compound  space group  case  functional  result
PtGa  P6_3/mmc  -  TPSS  density of states within about 0.2 eV of the Fermi energy 0.236 states/eV per atom
ordered W0.5Mo2.5Nb  I4/mmm  -  PBEsol  density of states within about 0.2 eV of the Fermi energy 0.487 states/eV per atom; Hill-averaged shear modulus G_H 113.9 GPa; Young's modulus (Voigt–Reuss–Hill average) 298.2 GPa; elastic modulus C11 463.6 GPa; elastic modulus C12 159.5 GPa; elastic modulus C13 158.9 GPa
SrAg5  F-43m  at 1.5 GPa  PBEsol  density of states within about 0.2 eV of the Fermi energy 0.509 states/eV per atom
HfTi3Zr4N2  Fmmm  -  MS-B86bl  density of states within about 0.2 eV of the Fermi energy 0.903 states/eV per atom
MoPt2  Immm  -  r²SCAN+SOC  density of states within about 0.2 eV of the Fermi energy 0.606 states/eV per atom; Fermi-surface average of v_F 5.081 10⁵ m/s
Y2CuGe  Amm2  -  PBEsol  density of states within about 0.2 eV of the Fermi energy 0.869 states/eV per atom; Fermi-surface average of v_F 2.264 10⁵ m/s; Hill-averaged shear modulus G_H 45.43 GPa; Young's modulus (Voigt–Reuss–Hill average) 114.4 GPa; Poisson's ratio (Voigt–Reuss–Hill average) 0.259; speed of sound (longitudinal, polycrystalline) 4.830 km s⁻¹
MgScAu2  P6_3/mmc  -  vdW-DF  density of states within about 0.2 eV of the Fermi energy 0.686 states/eV per atom
CV2  P-3m1  under uniaxial strain of -1.2% in the [11-20] direction  r2SCAN  density of states within about 0.2 eV of the Fermi energy 0.408 states/eV per atom; strain energy 1.800 meV/atom; uniaxial stress (tension positive) -4.564 GPa
Ti2NbGe6  C222  -  AM05  density of states within about 0.2 eV of the Fermi energy 0.348 states/eV per atom
NiCu2  P-62m  -  r²SCAN+rVV10  density of states within about 0.2 eV of the Fermi energy 0.589 states/eV per atom
Ti5TaSb2  P-4m2  -  rev-vdW-DF2  density of states within about 0.2 eV of the Fermi energy 1.590 states/eV per atom
PtAu3  P-6m2  -  PBEsol  density of states within about 0.2 eV of the Fermi energy 0.367 states/eV per atom; Fermi-surface average of v_F 9.134 10⁵ m/s; polarization-averaged intraband plasma energy 7.186 eV; free-carrier plasma energy in the ab plane 7.490 eV; free-carrier plasma energy in the c direction 6.535 eV; direction-averaged ρλ 9.040 10⁻¹⁶ Ω m²